DFT results

cubic Cr$_{3}$Ni (Pm$\bar{3}$n, no. 223) by r²SCAN -> main component V$_{zz}$ of the EFG tensor at Cr 4.72 ×10²¹ V/m², EFG asymmetry (Cr) 0.05, Cr quadrupolar coupling constant C$_{Q}$ (absolute value) 17.1 MHz, frequency of the uppermost Cr NQR line 8.56 MHz, main component V$_{zz}$ of the EFG tensor at Ni 3.64 ×10²¹ V/m², EFG asymmetry (Ni) 0.00
orthorhombic Au$_{3}$InSb (Cmcm, no. 63) by r²SCAN -> main component V$_{zz}$ of the EFG tensor at In 1.90 ×10²¹ V/m², EFG asymmetry (In) 0.10, In quadrupolar coupling constant C$_{Q}$ (absolute value) 35.5 MHz, frequency of the uppermost In NQR line 5.91 MHz, main component V$_{zz}$ of the EFG tensor at Sb 12.6 ×10²¹ V/m², EFG asymmetry (Sb) 0.83
tetragonal CsAcTa$_{2}$O$_{7}$ (P4/mmm, no. 123) by r²SCAN -> main component V$_{zz}$ of the EFG tensor at Ta -7.18 ×10²¹ V/m², EFG asymmetry (Ta) 0.00, Ta quadrupolar coupling constant C$_{Q}$ (absolute value) 550 MHz, frequency of the uppermost Ta NQR line 118 MHz
Sr2MnPaO6 (I4/mmm) by r2SCAN+U -> main component V$_{zz}$ of the EFG tensor at Sr 0.78 ×10²¹ V/m², EFG asymmetry (Sr) 0.00, Sr quadrupolar coupling constant C$_{Q}$ (absolute value) 5.74 MHz, frequency of the uppermost Sr NQR line 0.956 MHz, main component V$_{zz}$ of the EFG tensor at Mn -3.03 ×10²¹ V/m², EFG asymmetry (Mn) 0.01